Computed values

| Compound | Space group | System | Theory | Minimum S-Cu distance [Å] | off-centre shift of sulfur relative to its lattice site [Å] |
|---|---|---|---|---|---|
| Cu | Fm-3m | Si_Cu–S_Cu defect pair, separated by 3.79 Å, their lattice sites by 3.57 Å, 4 host atoms adjacent to both, 108-site supercell | r2SCAN | 2.45 | 0.20 |